First-principles data

* pilsenite (Bi4Te3) [R-3m], Au substitutional on Bi (6-fold site), substitution level 1/16: r2SCAN meta-GGA lattice constant a 4.444 angstrom, average distance from the dopant site to its 6 nearest neighbors 3.362 angstrom, relative change in mean atomic volume -1.405 %
* La3NiAl5 intermetallic [P31m]: r2SCAN meta-GGA lattice constant a 7.246 angstrom, lattice constant c 4.540 angstrom
* chalcopyrite ZnSnAs2 [I-42d], Mo substituting for Zn, 1 in 8: r2SCAN meta-GGA lattice constant a 5.880 angstrom, lattice constant c 11.78 angstrom, average distance from the dopant site to its 4 nearest neighbors 2.427 angstrom, relative change in mean atomic volume 0.654 %
* WMoGeSi3 [P4mm], Sn substitutional on Si (next to 4 Ge, 1 Mo, 1 Si and 4 W), substitution level 1/12: r2SCAN meta-GGA lattice constant a 3.264 angstrom, lattice constant c 8.008 angstrom, average distance from the dopant site to its 10 nearest neighbors 2.746 angstrom, relative change in mean atomic volume 2.938 %